Calculated properties

Q: What does PBEsol give for the band of the bend of OH bonded to Si (mixed with the Si-O stretch of OH bonded to Si; motion of the slab's own bonds; the higher in wavenumber of 2 such; one mode per cell) at the reacting site before the step O-SiMe3* + [AlMe2(OiPr)]2 → O-Al2Me3(OiPr)2* + SiMe4 (earlier: SiMe3(NMe2) binds at O-H and loses NMe2 as HNMe2) on α-cristobalite SiO2(101) surface with 4.9 single silanol groups per nm² (in-plane cell area of 1.6 nm²) (remark: not checked against measurements; rough, from few k-points)?
A: The integrated IR absorption intensity per cell, summed over both in-plane polarisations is 15 km/mol.